Simulation summary

Au1 Cu1 Sn1(001) slab (I4/mmm, #139), 19.2 Å thick film by SevenNet-l3i5 (machine-learned potential) => surface energy 0.5 J/m2
N5 Ta3(001) slab (Cmcm, #63), 15.4 Å thick film by PET-OMat-S (machine-learned potential) => surface energy 1.6 J/m2
C1 Hf2 N1 (Pm, #6) by DFT-PBEsol => density of states within about 0.4 eV of the Fermi level 0.221 states/eV per atom
4H-Ge(0001) slab, H-terminated 19.7 Å slab by DFT-PBE => surface energy relative to the bulk and H2 molecules 0.288 J/m²
Al1 Ga1 In1 Sb3(11$\bar{2}$0) slab (P3m1, #156), 4.4 Å thick film by PW91 => electron affinity 3.8 eV
ordered Sc$_{0.4}$In$_{0.2}$Al$_{0.2}$Ga$_{0.2}$N (Imm2, #44) by SevenNet-0 (machine-learned potential) => formation energy -0.9 eV/atom
InAl2Sb3 (P3m1), (11-20) surface, 6.7 Å film by PBE0@PBE => calculated band gap 1.3 eV
GaAlAs2 (P3m1), Sn substituting for Al, under -0.8% of biaxial strain in the (0001) plane, 1 in 9 by DFT-r2SCAN => calculated widest gap near the Fermi level 1.154 eV, calculated gap between filled and empty levels 0.000 eV